Computed values

At the DFT-r2SCAN level, KFeHfS3 in P21/m shows an average spin moment per Fe atom including induced moments of 3 μB.
At the DFT-r2SCAN level, Ba₅AlIr₂O₁₁ in Pnma shows a B0 of 90 GPa.